an adlayer of Cp on Ru(10-11) (1.59 nm² cell) was studied in RPBE//rev-vdW-DF2 (remark: not checked against measurements; a forced packing, past saturation), where its E_f per adsorbate at 4.4 nm⁻² (average, referenced to CH4(g) and H2(g)) equals 6.64 eV. an adlayer of C* on ScSi(010) (Sc/Si termination, c < a < b) (1.16 nm² cell) was studied in rev-vdW-DF2 (remark: not checked against measurements; the surface itself rearranges; lies above a mixture of thinner and denser layers in rev-vdW-DF2), where its E_f per adsorbate at 6.9 nm⁻² (average, referenced to CH4(g) and H2(g)) equals 2.18 eV and its E_f per adsorbate at 8.6 nm⁻² (average, referenced to CH4(g) and H2(g)) equals 2.10 eV. OH on NiAl(110) with mixed Al/Ni termination (0.94 nm² cell) was studied in RPBE//rev-vdW-DF2 (remark: not checked against measurements; the surface itself rearranges; lies above a mixture of thinner and denser layers in rev-vdW-DF2), where its E_f per adsorbate at 10.7 nm⁻² (average, referenced to H2O(g) and H2(g)) equals -0.40 eV. Within r2SCAN+rVV10//rev-vdW-DF2, OH* on Si-terminated IrSi(011) (axis setting b < a < c) (1.57 nm² cell) (remark: not checked against measurements; the surface itself rearranges; at best metastable in rev-vdW-DF2; lies above a mixture of thinner and denser layers in rev-vdW-DF2; may be far too high, as forms that rebuild the surface were set aside) is found to have an E_f per adsorbate at 7.6 nm⁻² (average, referenced to H2O(g) and H2(g)) of -0.99 eV.